{"formula": "AuHgBa₂As₂", "sg": "P6̄m2, hexagonal", "xc": "DFT (PBEsol)", "single-crystal elastic constant C33 [GPa]": 56.12, "single-crystal elastic constant C44 [GPa]": 24.13, "Poisson's ratio ν_H in the Hill approximation": 0.334, "isotropic aggregate V_P [km/s]": 3.005, "polycrystalline transverse sound velocity [km/s]": 1.500, "Debye characteristic temperature from elastic data [K]": 165.4}
{"formula": "Y2NiAuC", "sg": "P4/mmm", "xc": "DFT (PBEsol)", "single-crystal elastic constant C33 [GPa]": 298.4, "single-crystal elastic constant C44 [GPa]": 40.64, "orientationally averaged unscreened plasma frequency [eV]": 4.543, "in-plane Drude plasma frequency [eV]": 3.966, "c-axis Drude plasma frequency [eV]": 5.520, "orientation-averaged ρλ product [10⁻¹⁶ Ω m²]": 11.49}
{"formula": "PdLiNaF₆", "sg": "P312, trigonal", "xc": "DFT (PBEsol)", "single-crystal elastic constant C33 [GPa]": 38.76, "single-crystal elastic constant C44 [GPa]": 17.00, "Poisson's ratio ν_H in the Hill approximation": 0.280, "isotropic aggregate V_P [km/s]": 3.884, "polycrystalline transverse sound velocity [km/s]": 2.147, "Debye characteristic temperature from elastic data [K]": 304.7}
{"formula": "Al₂GeS", "sg": "I4̄2d, tetragonal", "xc": "PBE0+SOC", "single-crystal elastic constant C33 [GPa]": 108.5, "single-crystal elastic constant C44 [GPa]": 47.82, "Poisson's ratio ν_H in the Hill approximation": 0.270, "isotropic aggregate V_P [km/s]": 6.286, "polycrystalline transverse sound velocity [km/s]": 3.528, "Debye characteristic temperature from elastic data [K]": 417.5}
{"formula": "GaAlTa₄", "sg": "I422, tetragonal", "xc": "DFT (PBEsol)", "single-crystal elastic constant C33 [GPa]": 355.2, "single-crystal elastic constant C44 [GPa]": 149.9, "orientationally averaged unscreened plasma frequency [eV]": 3.894, "in-plane Drude plasma frequency [eV]": 3.400, "c-axis Drude plasma frequency [eV]": 4.729, "orientation-averaged ρλ product [10⁻¹⁶ Ω m²]": 13.71}
{"formula": "AlGeTe₃", "sg": "P3̄1m, trigonal", "xc": "rVV10", "single-crystal elastic constant C33 [GPa]": 32.36, "single-crystal elastic constant C44 [GPa]": 6.28, "Poisson's ratio ν_H in the Hill approximation": 0.287}
{"formula": "Zr₂S₃Te", "sg": "P3m1, trigonal", "xc": "DFT-LDA", "single-crystal elastic constant C33 [GPa]": 42.90, "single-crystal elastic constant C44 [GPa]": 6.80, "Poisson's ratio ν_H in the Hill approximation": 0.284}
{"formula": "ScZrTi2P2", "sg": "I4mm", "xc": "DFT (PBEsol)", "single-crystal elastic constant C33 [GPa]": 298.5, "single-crystal elastic constant C44 [GPa]": 96.43, "Poisson's ratio ν_H in the Hill approximation": 0.248, "isotropic aggregate V_P [km/s]": 7.126, "polycrystalline transverse sound velocity [km/s]": 4.127, "Debye characteristic temperature from elastic data [K]": 541.2}
{"formula": "Cu₂Ni₃Y", "sg": "P6/mmm, hexagonal", "xc": "HSE06 hybrid DFT", "single-crystal elastic constant C33 [GPa]": 254.3, "single-crystal elastic constant C44 [GPa]": 58.89, "Poisson's ratio ν_H in the Hill approximation": 0.304, "isotropic aggregate V_P [km/s]": 5.274, "polycrystalline transverse sound velocity [km/s]": 2.800, "Debye characteristic temperature from elastic data [K]": 387.8}
{"formula": "Be₂SrPAs", "sg": "I4mm, tetragonal", "xc": "DFT (PBEsol)", "single-crystal elastic constant C33 [GPa]": 122.6, "single-crystal elastic constant C44 [GPa]": 25.13, "Poisson's ratio ν_H in the Hill approximation": 0.274, "isotropic aggregate V_P [km/s]": 5.434, "polycrystalline transverse sound velocity [km/s]": 3.032, "Debye characteristic temperature from elastic data [K]": 389.3}
{"formula": "GaFe₂Ti₃", "sg": "P4/mmm, tetragonal", "xc": "DFT (PBEsol)", "single-crystal elastic constant C33 [GPa]": 196.4, "single-crystal elastic constant C44 [GPa]": 85.90, "Poisson's ratio ν_H in the Hill approximation": 0.315, "isotropic aggregate V_P [km/s]": 6.302, "polycrystalline transverse sound velocity [km/s]": 3.277, "Debye characteristic temperature from elastic data [K]": 460.1}
{"formula": "In₂TaTi₃", "sg": "P3̄m1, trigonal", "xc": "DFT (PBEsol)", "single-crystal elastic constant C33 [GPa]": 237.2, "single-crystal elastic constant C44 [GPa]": 61.08, "orientationally averaged unscreened plasma frequency [eV]": 2.689, "in-plane Drude plasma frequency [eV]": 2.793, "c-axis Drude plasma frequency [eV]": 2.468, "orientation-averaged ρλ product [10⁻¹⁶ Ω m²]": 19.36}
{"formula": "CdMgTe₂", "sg": "I4̄2d, tetragonal", "xc": "r2SCAN meta-GGA", "single-crystal elastic constant C33 [GPa]": 50.46, "single-crystal elastic constant C44 [GPa]": 19.42, "Poisson's ratio ν_H in the Hill approximation": 0.341, "isotropic aggregate V_P [km/s]": 3.489, "polycrystalline transverse sound velocity [km/s]": 1.713, "Debye characteristic temperature from elastic data [K]": 175.9}
{"formula": "Ca₂STe", "sg": "R3̄m, rhombohedral", "xc": "r2SCAN meta-GGA", "single-crystal elastic constant C33 [GPa]": 85.05, "single-crystal elastic constant C44 [GPa]": 39.27, "Poisson's ratio ν_H in the Hill approximation": 0.224, "isotropic aggregate V_P [km/s]": 5.077, "polycrystalline transverse sound velocity [km/s]": 3.028, "Debye characteristic temperature from elastic data [K]": 330.1}
{"formula": "Ga₄PtIr₃", "sg": "P4/mmm, tetragonal", "xc": "DFT (PBEsol)", "single-crystal elastic constant C33 [GPa]": 274.8, "single-crystal elastic constant C44 [GPa]": 42.26, "Poisson's ratio ν_H in the Hill approximation": 0.380, "isotropic aggregate V_P [km/s]": 4.446, "polycrystalline transverse sound velocity [km/s]": 1.958, "Debye characteristic temperature from elastic data [K]": 272.9}
{"formula": "PdTiSi", "sg": "P6̄m2, hexagonal", "xc": "DFT (PBEsol)", "single-crystal elastic constant C33 [GPa]": 225.3, "single-crystal elastic constant C44 [GPa]": 75.42, "largest normal-mode wavenumber at the simulation cell's Brillouin-zone center [cm⁻¹]": 359.5, "orientationally averaged unscreened plasma frequency [eV]": 3.712, "in-plane Drude plasma frequency [eV]": 2.624, "c-axis Drude plasma frequency [eV]": 5.252}
{"formula": "Ga₂NiHf₆", "sg": "P6̄2m, hexagonal", "xc": "DFT (PBEsol)", "single-crystal elastic constant C33 [GPa]": 197.7, "single-crystal elastic constant C44 [GPa]": 75.22, "Poisson's ratio ν_H in the Hill approximation": 0.281, "isotropic aggregate V_P [km/s]": 4.171, "polycrystalline transverse sound velocity [km/s]": 2.304, "Debye characteristic temperature from elastic data [K]": 288.1}
{"formula": "Mo₂BaK₂O₈", "sg": "R3̄m, rhombohedral", "xc": "DFT (PBEsol)", "single-crystal elastic constant C33 [GPa]": 84.62, "single-crystal elastic constant C44 [GPa]": 12.15, "Poisson's ratio ν_H in the Hill approximation": 0.333, "isotropic aggregate V_P [km/s]": 3.728, "polycrystalline transverse sound velocity [km/s]": 1.867, "Debye characteristic temperature from elastic data [K]": 243.0}
{"formula": "CaPS3", "sg": "R-3", "xc": "rVV10", "single-crystal elastic constant C33 [GPa]": 29.93, "single-crystal elastic constant C44 [GPa]": 8.89, "Poisson's ratio ν_H in the Hill approximation": 0.263}
{"formula": "Zn₃Au₂La", "sg": "P6/mmm, hexagonal", "xc": "DFT (PBEsol)", "single-crystal elastic constant C33 [GPa]": 174.4, "single-crystal elastic constant C44 [GPa]": 40.64, "orientationally averaged unscreened plasma frequency [eV]": 5.234, "in-plane Drude plasma frequency [eV]": 4.865, "c-axis Drude plasma frequency [eV]": 5.902, "orientation-averaged ρλ product [10⁻¹⁶ Ω m²]": 12.14}
{"formula": "CdNi2AuN", "sg": "P4/mmm", "xc": "DFT (PBEsol)", "single-crystal elastic constant C33 [GPa]": 169.8, "single-crystal elastic constant C44 [GPa]": 14.08, "orientationally averaged unscreened plasma frequency [eV]": 3.480, "in-plane Drude plasma frequency [eV]": 3.431, "c-axis Drude plasma frequency [eV]": 3.576, "orientation-averaged ρλ product [10⁻¹⁶ Ω m²]": 12.11}
{"formula": "VZrCN", "sg": "R-3m", "xc": "DFT (PBEsol)", "single-crystal elastic constant C33 [GPa]": 465.6, "single-crystal elastic constant C44 [GPa]": 147.0, "Poisson's ratio ν_H in the Hill approximation": 0.268, "isotropic aggregate V_P [km/s]": 8.493, "polycrystalline transverse sound velocity [km/s]": 4.780, "Debye characteristic temperature from elastic data [K]": 725.5}
{"formula": "CsBC", "sg": "P6̄m2, hexagonal", "xc": "r2SCAN meta-GGA", "single-crystal elastic constant C33 [GPa]": 204.1, "single-crystal elastic constant C44 [GPa]": 39.87, "Poisson's ratio ν_H in the Hill approximation": 0.214, "isotropic aggregate V_P [km/s]": 6.075, "polycrystalline transverse sound velocity [km/s]": 3.664, "Debye characteristic temperature from elastic data [K]": 487.5}
{"formula": "Sc3As2S", "sg": "P-3m1", "xc": "HSE06 hybrid DFT", "single-crystal elastic constant C33 [GPa]": 163.8, "single-crystal elastic constant C44 [GPa]": 77.46, "Poisson's ratio ν_H in the Hill approximation": 0.220, "isotropic aggregate V_P [km/s]": 6.359, "polycrystalline transverse sound velocity [km/s]": 3.811, "Debye characteristic temperature from elastic data [K]": 466.8}